Within r2SCAN, ZrGe in Cmcm, No. 63 is found to have a shear modulus μ of 72 GPa and a Young modulus of 182 GPa.

Within r2SCAN, Mg₄CuAg₃Sb₄ in I4̄2m, No. 121 is found to have a density of 6.06 g/cc, a formation energy ΔE_cp relative to the most competing phases of 16 meV/atom, an atomization energy per atom of 2.74 eV atom⁻¹ and a DOS at the Fermi level of 0.10 per eV per atom.

CdAsP in I2₁2₁2₁, No. 24 (temperature: 600, bands: hse06, carriers: electrons, doping: 19) was studied in r²SCAN's bands fitted to HSE06's (with spin-orbit coupling), where its energy gap E_g of the band structure used, at the HSE06+SOC level equals 1.17 eV.

Pb₄Cu₂Se₅ in C2/m, No. 12 was studied in r2SCAN, where its total magnetic moment per atom equals 0.00 Bohr magnetons per atom.

Within r2SCAN, Dy2Al2TeSe5 in Amm2 is found to have a high-frequency relative permittivity of 9.42.

Within r2SCAN, the (110) Ba₂HfTaO₆ surface in Fm3̄m, No. 225 is found to have an E_vac − E_F of 3.52 eV.

Within r2SCAN, Zn₃Al in P6̄m2, No. 187 is found to have a V/N of 14.9 Å^3/atom.

Within r²SCAN+rVV10, Th2As3S in Pmma is found to have a density of 8.60 g/cc, a formation energy ΔE_cp relative to the most competing phases of -29 meV/atom, an atomization energy per atom of 5.72 eV atom⁻¹ and a DOS at the Fermi level of 0.20 per eV per atom.

K₂Sb₄S₇ in C2/c, No. 15 was studied in r²SCAN+rVV10, where its B_0 equals 23 GPa.

Sr4O3 in R-3m (spin-orbit: if heavy) was studied in r2SCAN, where its r2SCAN resistivity of a square wire of width 8 nm at room temperature, including any spin-orbit correction equals 61.3 micro-ohm cm.

La₂NiTiO₆ in P1̄, No. 2 was studied in r²SCAN+U, with HSE06's ε∞, where its highest optical phonon frequency for q → 0 including the nonanalytic term equals 737 cm-1.

Within Boltzmann equation in r²SCAN, Pt3SnO8 in R-3m (temperature: 300) is found to have an average lattice thermal conductivity at room temperature (r2SCAN) of 56.6 W/mK, a 300 K lattice thermal conductivity (LTC) in the lowest-κ direction from r2SCAN Boltzmann transport calculations of 51.49 W/mK, a κ_L,max/κ_L,min at room temperature (r2SCAN, BTE) of 1.15, an average phonon linewidth-to-frequency ratio at room temperature from the Boltzmann transport equation with r2SCAN of 0.33 % and a proportion of κ_L due to wave-like phonon tunnelling at room temperature (Boltzmann equation, r2SCAN) of 0.55 %.

Ca₂H₂O in P3̄m1, No. 164 was studied in HSE06, where its E_form equals -1.51 eV atom⁻¹.

Within r2SCAN, Sr₂Al₃ in Fdd2, No. 43 is found to have a shear modulus μ of 24 GPa and a Young modulus of 59 GPa.

Within r2SCAN, MgH2 in P-31m (temperature: 300) is found to have a κ_L along the highest-κ direction at room temperature (r2SCAN, BTE) of 19.77 W/mK, a Tr(κ_L)/3 of the isotopically pure material at room temperature (BTE, r2SCAN functional) of 22.12 W/mK, a fractional four-phonon contribution to the inverse lifetime of heat-carrying phonons at room temperature from Boltzmann transport theory at the r2SCAN level of 5.0 %, a Λ_50 at room temperature (phonon BTE, r2SCAN) of 64.7 nm, an a-axis lattice thermal conductivity at room temperature (r2SCAN, phonon BTE) of 19.65 W/mK and a κ_lat,b (300 K, BTE, r2SCAN) of 19.65 W/mK.

ZnGaGeN3 in Cm (temperature: 300, grain: 20) was studied in Boltzmann equation in r²SCAN, where its directionally averaged lattice thermal conductivity κ_L at room temperature from the r2SCAN phonon BTE equals 73.52 W/mK, its 300 K lattice thermal conductivity (LTC) in the lowest-κ direction from r2SCAN Boltzmann transport calculations equals 67.85 W/mK, its κ_L,max/κ_L,min at room temperature (r2SCAN, BTE) equals 1.17, its average phonon linewidth-to-frequency ratio at room temperature from the Boltzmann transport equation with r2SCAN equals 0.48 %, its proportion of κ_L due to wave-like phonon tunnelling at room temperature (Boltzmann equation, r2SCAN) equals 0.14 % and its average lattice thermal conductivity at room temperature for a grain size of 20 nm (r2SCAN) equals 10.4 W/mK.